Computed values

At the DFT (r2SCAN) level, Zr5Zn4In (space group #123) shows an indium 5p occupation number per atom of 2.4 and a centre of gravity of the occupied In 5p states with respect to the Fermi energy of -2.89 eV.
According to DFT (r2SCAN), SrAlCmO4 (space group #107) has an oxygen 2p occupation number per atom of 5.1 and a centroid of the occupied O 2p PDOS (E_VBM = 0) of -2.34 eV.
According to DFT (r2SCAN), BaEuAu2 (space group #31) has a gold 5d occupation number per atom of 9.7 and a centre of gravity of the occupied Au 5d states with respect to the Fermi energy of -4.71 eV.
At the DFT (r2SCAN) level, OsGa2 (space group #70) shows an osmium 5d occupation number per atom of 7.2, a centroid of the occupied Os 5d PDOS (E_VBM = 0) of -2.52 eV, a gallium 4s occupation number per atom of 1.0, a centroid of the occupied Ga 4s PDOS (E_VBM = 0) of -7.18 eV, a gallium 4p occupation number per atom of 2.1 and a centroid of the occupied Ga 4p PDOS (E_VBM = 0) of -4.61 eV.
At the DFT (r2SCAN) level, Ca2CuIn6Sn2 (space group #123) shows a tin 5s occupation number per atom of 1.6, a centre of gravity of the occupied Sn 5s states with respect to the Fermi energy of -6.88 eV, a tin 5p occupation number per atom of 2.8 and a centre of gravity of the occupied Sn 5p states with respect to the Fermi energy of -2.59 eV.
At the r²SCAN+rVV10 level, C16H16N2O3S (space group #2) shows a carbon 2p occupation number per atom of 2.7, a centroid of the occupied C 2p PDOS (E_VBM = 0) of -5.31 eV, a hydrogen 1s occupation number per atom of 0.7, a centroid of the occupied H 1s PDOS (E_VBM = 0) of -6.04 eV, an oxygen 2p occupation number per atom of 4.3 and a centroid of the occupied O 2p PDOS (E_VBM = 0) of -4.50 eV.
According to r²SCAN+rVV10, Ba2CeCu2Se5 (space group #12) has a barium 5p occupation number per atom of 6.0, a centroid of the occupied Ba 5p PDOS (E_VBM = 0) of -12.94 eV, a cerium 5d occupation number per atom of 2.2, a cerium 4f occupation number per atom of 1.1, a centroid of the occupied Ce 4f PDOS (E_VBM = 0) of -1.09 eV and a copper 3d occupation number per atom of 9.7.
At the r²SCAN+rVV10 level, C12H16O3 (space group #4) shows a carbon 2p occupation number per atom of 2.9, a centroid of the occupied C 2p PDOS (E_VBM = 0) of -4.66 eV, a hydrogen 1s occupation number per atom of 0.7, a centroid of the occupied H 1s PDOS (E_VBM = 0) of -5.42 eV, an oxygen 2p occupation number per atom of 4.7 and a centroid of the occupied O 2p PDOS (E_VBM = 0) of -3.78 eV.